VFeNi2 in P4/mmm
functional: rev-vdW-DF2
remark: doubtful
N(E) within ~0.2 eV of E_F: 0.814 states/eV per atom
⟨v_F⟩: 1.833 10⁵ m/s
spin polarisation near the Fermi level: -83.16 %
maximum local spin moment: 1.372 μ_B

iron monoboride in P-6m2, hexagonal, +0.75% strain applied along the [1-100] axis
functional: PBEsol
N(E) within ~0.2 eV of E_F: 0.439 states/eV per atom
⟨v_F⟩: 3.651 10⁵ m/s
strain energy: 0.548 meV/atom
uniaxial tensile stress (negative in compression): 2.922 GPa

FeMoB2 in Amm2
functional: LDA
N(E) within ~0.2 eV of E_F: 0.656 states/eV per atom
⟨v_F⟩: 2.958 10⁵ m/s
spin polarisation near the Fermi level: -24.91 %
maximum local spin moment: 1.532 μ_B

ZrTaNb6 in Amm2, orthorhombic, applied [001]–[010] shear of +3.6%
functional: HISS
N(E) within ~0.2 eV of E_F: 0.977 states/eV per atom
strain energy: 2.534 meV/atom
σ_shear: 1.425 GPa

Co5Ga4Al in P4/mmm, tetragonal, -1.5% strain applied along the [110] axis
functional: PBEsol
remark: doubtful: the average over energy may be far from the value at the Fermi level itself, and can even change the other way
N(E) within ~0.2 eV of E_F: 0.590 states/eV per atom

Ti3Si in Cmcm, orthorhombic
functional: r2SCAN
N(E) within ~0.2 eV of E_F: 0.647 states/eV per atom

Ti5TeS3 in Cm
functional: PBEsol
N(E) within ~0.2 eV of E_F: 0.728 states/eV per atom

ruthenium monoboride in P-6m2, hexagonal, +0.8% strain applied along the [11-20] axis
functional: r2SCAN
N(E) within ~0.2 eV of E_F: 0.266 states/eV per atom
⟨v_F⟩: 6.912 10⁵ m/s
strain energy: 0.912 meV/atom
uniaxial tensile stress (negative in compression): 3.642 GPa

La2Sb in I4/mmm, tetragonal, +1.2% (001) biaxial strain
functional: PBEsol
N(E) within ~0.2 eV of E_F: 1.400 states/eV per atom
strain energy: 2.641 meV/atom
half-trace of the in-plane stress tensor (compression negative): 1.183 GPa

ruthenium(IV) oxide in P4_2/mnm, tetragonal, applied [110]–[001] shear of +1.5%
functional: PBEsol
N(E) within ~0.2 eV of E_F: 0.589 states/eV per atom
strain energy: 0.827 meV/atom
σ_shear: 1.725 GPa

Co5CuGa4 in P4/mmm
functional: GAM
N(E) within ~0.2 eV of E_F: 0.740 states/eV per atom
spin polarisation near the Fermi level: -54.78 %
maximum local spin moment: 0.997 μ_B

Hf3Si5Ge in C2, monoclinic
functional: r2SCAN+SOC
N(E) within ~0.2 eV of E_F: 0.333 states/eV per atom

Ti5Pd in P4/mmm, +1.6% uniaxial strain along [001], other dimensions held
functional: LAK
N(E) within ~0.2 eV of E_F: 1.031 states/eV per atom

Co7Al in Fm-3m
functional: v2-sregTM
N(E) within ~0.2 eV of E_F: 0.661 states/eV per atom
spin polarisation near the Fermi level: -40.16 %
maximum local spin moment: 1.623 μ_B

In3Cu2Co2Sb3 in P3m1, trigonal
functional: SCAN
N(E) within ~0.2 eV of E_F: 0.458 states/eV per atom

Lu2ScO2 in I4/mmm, tetragonal, in the Lu2BiO2 lattice
functional: WC
N(E) within ~0.2 eV of E_F: 1.132 states/eV per atom